Computed values

We ran r2SCAN on the (101̄1) CaTe surface (P6₃/mmc, #194) and found that its surface formation energy is 0.6 J m-2.

We ran LDA on the (1 1 0) BaCs₂O₄Si surface (C2/m, #12) and found that its surface formation energy is 0.5 J m-2.

We ran r2SCAN+rVV10 on the (1 1 1) Al₃C₃Dy surface (Pnma, #62) and found that its surface formation energy is 2.0 J m-2.

We ran r2SCAN on the (10-3) surface of ScHf7N10 (P1) and found that its surface formation energy is 1.4 J m-2.

When the (101̄1) Ge₃Pr₃Sm₂ surface (P6₃/mcm, #193) is calculated with r2SCAN, the surface formation energy is 1.0 J m-2.

We ran r2SCAN on the (2 1 1) Hg₂Pt surface (P4/mmm, #123) and found that its surface formation energy is 0.7 J m-2.

We ran r2SCAN on the (1 0 4) Al₄Fe₃Ni surface (P4/mmm, #123) and found that its surface formation energy is 1.6 J m-2.

When the (0 1 0) CaNdO₈Sc₄ surface (P2₁/c, #14) is calculated with r2SCAN, the surface formation energy is 1.1 J m-2.